{"compound": "CCa2O6Si", "space_group": "R32, rhombohedral", "system": "sodium dopant on a calcium site (Na_Ca), doped with 25% sodium", "method": "LAK", "calculated max. energy gap near EF [eV]": 4.223, "calculated energy gap between occupied and unoccupied states [eV]": 0.000}
{"compound": "C3Hf2Ti", "space_group": "I4/mmm, tetragonal", "system": "(0 0 1) face, 13.5-Å-thick slab", "method": "rev-vdW-DF2", "remark": "doubtful: it includes the strain energy of another functional's geometry", "specific surface energy [J m-2]": 1.97}
{"compound": "Ga8TeSe7", "space_group": "P3m1", "system": "neutral Ga vacancy (site 1 of 8), 48-atom cell", "method": "PBE+D3(BJ)", "avg. 1NN radial relaxation around the defect (+ outward, − inward) [Å]": -0.608, "largest atomic shift in the host crystal [Å]": 1.198}
{"compound": "Al4Ni3", "space_group": "C2/m, monoclinic", "system": "(0 0 1) face, 13.5-Å-thick slab", "method": "vdW-DF-cx", "remark": "doubtful: it includes the strain energy of another functional's geometry", "specific surface energy [J m-2]": 1.85}
{"compound": "Ag2Mo3", "space_group": "C2/m, monoclinic", "system": "(1 0 0) face, 6.8-Å-thick slab", "method": "LDA", "DOS within ~0.2 eV of EF [states/eV per atom]": 1.168}
{"compound": "In3GaN3As", "space_group": "P3m1", "system": "(11-20) surface, 8.9 Å film", "method": "GGA-PBEsol", "average nearest-neighbour interatomic distance [Å]": 2.128, "film thickness (nucleus to nucleus) [Å]": 8.700, "minimum interatomic distance [Å]": 1.889}
{"compound": "TaW5", "space_group": "P2/m, monoclinic", "method": "PET-OMat-S (machine-learned potential)", "E_f [eV atom⁻¹]": -0.05}
{"compound": "Al2As5Ga3", "space_group": "Cm, monoclinic", "system": "iron dopant on a gallium site (Fe_Ga) (site 1 of 3), sublattice concentration 1/9", "method": "MACE-MPA-0+D3(BJ) (machine-learned potential)", "energy of substitution [eV]": 1.47}
{"compound": "AsGa3Sb2", "space_group": "I-4m2, tetragonal", "system": "(1 0 0) face, 8.4-Å-thick slab", "method": "GGA-PBEsol", "valence band maximum below the vacuum level [eV]": 4.57}
{"compound": "NiAs-type TiAs", "space_group": "P63/mmc", "system": "(11-20) surface, 3.6 Å film", "method": "GGA-PBE", "electron work function [eV]": 4.75}
{"compound": "In2BrI", "space_group": "Amm2", "method": "HSE06@PBE", "calculated max. energy gap near EF [eV]": 1.720, "calculated energy gap between occupied and unoccupied states [eV]": 1.720}
{"compound": "Ca3Cl2Cu2O4", "space_group": "I4/mmm, tetragonal", "system": "neutral oxygen vacancy (V_O), 44-atom simulation cell, with respect to the elemental phases", "method": "LDA", "remark": "doubtful: it includes the strain energy of another functional's geometry", "defect formation enthalpy ΔHf [eV]": 3.01}
{"compound": "SnPtS2Se2", "space_group": "C2/m", "method": "rev-vdW-DF2", "calculated smallest valence-to-conduction band gap at the same k-point [eV]": 0.945}
{"compound": "Ta2O5 (tantala)", "space_group": "Cmmm, orthorhombic", "system": "(0 1 0) face, 19.7-Å-thick slab", "method": "GGA-PBE", "valence band maximum below the vacuum level [eV]": 5.60}
{"compound": "rock-salt gallium(III) nitride", "method": "LDA", "remark": "doubtful", "average high-frequency dielectric constant": 8.374, "isotropically averaged refractive index n(λ → ∞)": 2.894, "experimental value": "GaN (wurtzite, P63mc): electronic permittivity = 5.2 (averaged over three Cartesian directions), refractive index = 2.33 (visible range)"}
{"compound": "TaTiSi2", "space_group": "R-3m", "method": "GGA-PBEsol", "average volume per atom [A^3/atom]": 16.3}